Calculated properties

Ta4Se3S5 [Cm]; HSE06+D3(BJ); atomic volume: 18.8 Å3/atom
PbK2Se2O8 [#166]; r2SCAN+rVV10; atomic volume: 14.9 Å3/atom